Relaxed structures from a DFT study of a free-standing 0.42 nm thick (100) film of Cu3Al (Pmmn); with the a axis shorter than b, 2 atomic layers

They can include metastable forms, forms that only their symmetry keeps from distorting, and reference structures, such as a clean host or a free molecule. Many lattices were held, and may come from another functional.

A film (2 Al and 6 Cu atoms), relaxed in PBEsol:
8
Lattice="4.4724 0 0 0 5.1371 0 0 0 17.1" pbc="T T F"
Cu 1.499 0 7.499
Cu 3.734 1.274 7.508
Al 1.497 2.569 7.484
Cu 3.734 3.863 7.508
Al 2.976 0 9.616
Cu 0.739 1.295 9.592
Cu 2.973 2.569 9.601
Cu 0.739 3.842 9.592

A film (2 Al and 6 Cu atoms), relaxed in r2SCAN:
8
Lattice="4.4724 0 0 0 5.1371 0 0 0 17.1" pbc="T T F"
Cu 1.499 0 7.49
Cu 3.733 1.279 7.499
Al 1.493 2.569 7.473
Cu 3.733 3.858 7.499
Al 2.979 0 9.627
Cu 0.739 1.289 9.601
Cu 2.973 2.569 9.61
Cu 0.739 3.848 9.601
